DFT results

According to ωB97M(2)//PBE0-D3(BJ), the gas-phase reaction Si2Cl6 → SiCl3 + SiCl3 has a BDE at 298 K of 325.5 kJ mol⁻¹.

According to LDA, the antipolar Pbca phase of Hf0.5Zr0.5O2 with Ca substituted on 3.12% of the cation sites and 1.56% of the O sites vacant for charge compensation (clamped to the polar phase's (111) plane at 0% biaxial strain, in its own lowest orientation, one quasi-random Zr16Hf15CaO63 cell) (remark: not checked against measurements) has a pseudocubic short-axis length of 4.985 Å, an intermediate pseudocubic lattice constant of 5.038 Å and a largest of the three pseudocubic cell lengths of 5.203 Å.

According to r²SCAN, a freestanding 1.1 nm thick membrane with (100) surface orientation, made of CoSi [P213] (20 atomic layers, both faces Co/Si-terminated and cut 1.32 Å above the next Co/Si layer) (remark: not checked against measurements; magnetic here, unlike the bulk, perhaps spuriously) has an E − E_bulk per atom at 0 K of 0.310 eV/atom and an excess energy normalized by the nominal surface area at 0 K of 2.58 J/m².

According to RPBE ΔSCF on r2SCAN+rVV10 geometries, an Al atom (bonded to 3 C) of gaseous triethylaluminium (AlEt3) (isolated molecule) (remark: its lab check passed, but lacked some of these elements) has an aluminum 2p3/2 core-electron binding energy shift (ΔCEBE) from Al bonded to 3 Cl in gaseous AlCl3 of -3.54 eV.

At the r2SCAN+rVV10 level, ZrO2 in the antipolar Pbca structure with a cation-site Sn doping level of 3.12% (stress-free, one quasi-random Zr31SnO64 cell) shows an ECN of Sn of 6.9, a mean bond length at Sn sites of 2.132 Å, an ECN of Zr of 6.8, a mean bond length at Zr sites of 2.150 Å, an ECN of O of 3.5 and a mean bond length at O sites of 2.147 Å.

According to rev-vdW-DF2, SiHCl3* → SiHCl2* + Cl* on the Si-terminated NbSi2(10-12) surface (remark: not checked against measurements) has a reaction energy for separately adsorbed reactants and products of -1.12 eV.

At the HSE level, H_i in a-Ga-Zn-O (Ga:Zn = 5:1) (174-atom sample no. 3, Fermi level at the conduction band minimum, against ½H2) (remark: a learned potential made the glass; the activation energy is too high, to judge by measurements) shows a formation plus migration energy for long-range diffusion, from the lowest-energy site, charge state +1 of 1.14 eV.

According to r2SCAN-D4//ωB97X-D3(BJ), gaseous ZnH (name: zinc monohydride) (remark: not checked against measurements) has a vertical ionization energy of 8.15 eV, an adiabatic IE of 8.11 eV, an EA (vertical) of 0.64 eV, an adiabatic EA of 0.74 eV and an anion vertical electron detachment energy (VEDE) of 0.83 eV.

According to HSE06 ΔSCF, a Si atom (bonded to 4 O at 1.58 to 1.64 Å; 5.3 Å into the amorphous SiO2 from the interface) in a stack of amorphous SiO2 capped with amorphous Hf0.5Zr0.5O2 (remark: atoms' shifts narrowly missed their lab check; one small model of the interface; the frozen core made Si's shifts 12% too large in test molecules) has a Si 2p binding energy shift relative to the average inside the amorphous SiO2 of 0.00 eV.

At the r2SCAN+rVV10 on rev-vdW-DF2 geometries level, an ordered monolayer of the amine C10H6F17N (R-NH2 → RNH2*, R = 1H,1H,2H,2H-perfluorodecyl) on bare anatase TiO2(101) (remark: this kind of calculation missed its lab check) shows a packing density with the lowest energy per molecule among 2.07, 2.58 and 3.45 of 2.07 molecules/nm².

At the LAK on r2SCAN geometries level, the P-4m2 phase of Si3Ge in which antimony substitutes for 12.5% of the germanium atoms (1.5×10²¹ dopants per cm³) (ordered alloy, periodic array of neutral dopants, at the undoped r2SCAN lattice, no spin-orbit coupling) (remark: not checked against measurements) shows a Fermi-surface band velocity as a fraction of the undoped band's, corrected for folding by the dopant superlattice of 1.01, a band-unfolding weight on the Fermi surface of 98 %, an antimony admixture in the band at the Fermi energy of 9.8 % and a projection of the pristine host band onto the atom the dopant replaces, at the Fermi surface of 4.4 %.

At the ωB97X-D3(BJ) level, the gas-phase ligand exchange Zn(CH3)2 + AlCl3 → Zn(CH3)Cl + Al(CH3)Cl2 shows an interatomic distance R(Zn-Cl) of the newly created bond in the first product of 2.11 Å, a Mayer bond order (MBO) of the newly formed Zn–Cl bond in the first product of 1.02, a Zn Hirshfeld charge (first product) of 0.51 e, an Al-C distance (new bond, second product) of 1.93 Å, an Al-C Mayer BO (bond formed, product 2) of 1.13 and a Hirshfeld charge on Al in the second product of 0.56 e.

At the ωB97M-V/C-PCM//B3LYP-D4 level, the aqueous cleavage of the As-O bond of As(OH)2-OAs(OH)2 (a cluster model of the native oxide of a III-V compound of As) by water (3 further explicit waters, in pure water, associative path) (remark: this method missed its lab check) shows a ΔG of the reactant complex vs. separated reactants (25 °C) of 11.6 kJ mol⁻¹, a free energy ΔG of the reaction intermediate referenced to infinitely separated reactants (adduct, 25 °C) of 80.0 kJ mol⁻¹ and a ΔG_PC relative to isolated reactants (T = 25 °C) of 6.0 kJ mol⁻¹.

At the r2SCAN-D4/SMD//B3LYP-D4 with no outer waters level, the aqueous equilibrium [MnF5]²⁻ + F⁻ ⇌ [MnF6]³⁻ (remark: the same calculation in ωB97M-V/SMD missed its lab check; the method's mean absolute error on like measurements is 8.8 log units) shows a decadic logarithm of the complexation constant at 25 °C of 0.5.

At the rev-vdW-DF2 level, the reaction cyclo[C(CH2CH3)(SiCl)CHCHCHCH]* → (EtCp)* + SiCl* on Ni/Si-terminated NiSi(010) (axes b < a < c) (remark: not checked against measurements) shows a reaction energy for separately adsorbed reactants and products of -0.52 eV.

At the r²SCAN level, a-ZrO2/a-Al2O3 interface with a nearby oxygen vacancy (0.6 Å into the amorphous ZrO2 from interface 1, total charge +1, reaction: H in the O vacancy → the vacancy + H on a nearby anion) (remark: one path at one site in one model; only H's modes are counted, with one too many at the saddle; not checked against measurements) shows a forward-barrier shift from zero-point motion with hydrogen of 0.079 eV, a change in forward barrier height due to zero-point energy, deuterated of 0.056 eV, a ΔZPE of the reverse barrier with hydrogen of -0.034 eV, a zero-point shift of the backward barrier, ²H of -0.024 eV, a ΔZPE of reaction for H of 0.113 eV and a ZPE correction to the reaction energy (D) of 0.080 eV.

According to ωB97M-V//ωB97X-D3(BJ), gaseous GeCl3I (name: trichloroiodogermane) (remark: not checked against measurements) has an adiabatic IE of 9.82 eV and an adiabatic EA of 2.27 eV.

At the ωB97M-V//ωB97X-D3(BJ) level, the gas-phase dissociative electron attachment e⁻ + AsCl2(SMe) → AsCl(SMe)⁻ + Cl (remark: not checked against measurements) shows a thermochemical threshold at 0 K of 1.37 eV.

At the ωB97M-V//ωB97X-D3(BJ) level, anion dissociation (PtCl(CO)⁻ → Pt(CO)⁻ + Cl, gas phase) (remark: not checked against measurements; unsure, as CCSD(T) disagrees) shows a dissociation energy at 0 K of 5.66 eV.

At the DD-PBE0 on HSE06 geometries level, the B_Si-H_i complex in β-Si3N4 [P63/m] (charge -1, spin 1/2, about C1 symmetry, nucleus: Si with 4 N at 1.73 to 1.76 Å, 2.63 Å from the atom with the most spin) (remark: this charge is never the stable one) shows a site spin magnetisation (Voronoi-cell integration) of -0.001 electrons.

According to r2SCAN+rVV10, the reaction 1/2 F2(g) → F(surface) on Ru(0001), with a quarter layer of O in hcp hollows (2×2), after adsorbing 23.8 F per nm² (1.01 nm² cell) (remark: this method missed its lab check; a rebuilt layer, which a real surface needn't reach) has a cumulative average reaction energy up to this coverage, starting from zero of -2.59 eV and a mean differential reaction energy over the coverage step from 15.9 per nm² to this coverage of -2.55 eV.

At the scalar-relativistic LDA level, an isolated pair of neutral As and In atoms (lowest electronic state found, relative to the separate atoms) (remark: not checked against measurements) shows an interatomic potential energy U(r) at r = 1.3 Å of 42.60 eV, an interatomic potential energy U(r) at r = 1.4 Å of 26.72 eV, an interatomic potential energy U(r) at r = 1.5 Å of 16.42 eV, an interatomic potential energy U(r) at r = 1.6 Å of 9.647 eV, an interatomic potential energy U(r) at r = 1.8 Å of 2.266 eV and an interatomic potential energy U(r) at r = 2 Å of -0.747 eV.

According to rev-vdW-DF2, the band of the O-H stretch of weakly hydrogen-bonded OH bonded to Si (4 modes per cell) on (101) surface of α-cristobalite SiO2 with 4.9 Q³ silanols/nm² (1.6 nm² cell) (remark: not checked against measurements) has an IR intensity per cell with the field normal to the surface of 68 km/mol.

At the r2SCAN+rVV10 level, a ferroelectric Pca2_1 Hf0.5Zr0.5O2(001) film sandwiched between Mo(110) electrodes under short-circuit conditions (8 cation planes thick, ordered alloy, bcc Mo strained to fit the film, abrupt single-domain model, polarization counted from cubic fluorite, with Nb in place of all the outermost cations and 1/2 O added for each outermost cation at its top interface, polarized toward the top interface, planes counted from the interface that the polarization points away from) (remark: not checked against measurements) shows an out-of-plane component of the cation–anion relative polar displacement for cation layer 8 of 0.43 Å.

At the RPBE//rev-vdW-DF2 level, Al(CH2CHCH2)(CH3)2 adsorbed on Al/Ir-terminated IrAl(110) (remark: the same calculation in rev-vdW-DF2 missed its lab check; some starts fell apart, so it may be short-lived) shows a surface binding energy of the adsorbate, E_b (negative if bound) of -1.31 eV and a reaction energy of formation from solid aluminum, gaseous CH4 and gaseous H2 of 3.73 eV.

At the HSE06 on r2SCAN geometries level, a Ga atom (bonded to 5 O; 3.78 Å from the defect) at an O vacancy (charge 0; the missing O was bonded to 3 In and 1 Zn; nearest metals In at 1.5 Å, Zn at 1.8 Å, In at 2.3 Å, In at 2.9 Å and Zn at 3.3 Å) in a-InGaZnO (In:Ga:Zn = 5:1:6) (remark: such values missed their lab check; a learned potential made the glass) shows a ⁷¹Ga quadrupolar coupling constant C_Q of -5.3 MHz.

At the r2SCAN+rVV10 level, a free-standing (100) film of 6 cation layers cut from monoclinic (P21/c) ZrO2 (with 1 × (O replaced by NH) on each face per 28 Å² cell) (remark: not checked against measurements) shows an effective coordination number (ECoN) of cation layer 1, counted from the surface (average of the two surfaces) of 5.6, an effective coordination number (ECoN) of cation layer 2, counted from the surface (average of the two surfaces) of 6.6 and an effective coordination number (ECoN) of cation layer 3, counted from the surface (average of the two surfaces) of 6.7.

At the optB88-vdW//r2SCAN+rVV10 level, the reaction Hf(OtBu)4 → C16H35HfO4* + H* (by C-H scission; Hf(OtBu)4 = tetrakis(tert-butoxo)hafnium) at a full inhibitor layer of ethanol (bound by EtOH → C2H5O* + ½ H2; 4.7 per nm²) on clean copper (111) surface (1.48 nm² cell) (remark: not checked against measurements; the inhibitors move aside, over an unknown barrier) shows an energy of the adsorbed products relative to the separated reactants of 0.25 eV.

At the DD-r2SCAN level, the C_Ge-V_Ge complex in diamond-cubic Ge (net spin 0 μB at charge 0 and 1 μB at charge -1) (remark: the spin is unsure; may be a broken-symmetry spin state; such values missed their lab check) shows a vertical emission energy for radiative electron capture at charge state 0 of 0.48 eV and a vertical absorption energy for exciting a valence band electron to the defect at charge 0 of 0.22 eV.

At the PBEsol ΔSCF on r2SCAN+rVV10 geometries level, a C atom (in CH3; bonded to 3 H, and to Si of the surface) of reacted InMe3 (split into C2H6FIn (with F from the slab, with no bond to the surface) and CH3 (on Si)) on Si(100)-(2×1) with two F atoms per dimer, one at each end (coverage 0.85 per nm²) (remark: not checked against measurements; other products may be lower) shows a C 1s XPS chemical shift vs. gas-phase In(CH3)3 (C bonded to 3 H and In) of 0.61 eV.

According to r2SCAN+rVV10, iodoethane adsorbed on amorphous Al2O3 with 7.2×10¹⁴ OH/cm² (1.11 nm² cell) (remark: one patch of a glass that a learned potential made; the slab has a lower form) has a shortest I–Al distance between the molecule and the surface (I in the molecule, Al in the surface) of 3.13 Å and a net Bader charge on the adsorbed molecule of 0.04 e.

According to harmonic transition-state theory on optB88-vdW//rev-vdW-DF2, SiClI3* dissociation to SiClI2* and I* on C54-phase TiSi2(131) with mixed Si/Ti termination (indexed with a < b < c) (remark: the same calculation in rev-vdW-DF2 missed its lab check on barriers; it probably has a faster way to split; no saddle, as the path falls straight to the products; a reactant or product has no intact minimum) has a log10 of the reverse reaction rate per site in s⁻¹ at unit coverages and 300 °C of 1.4.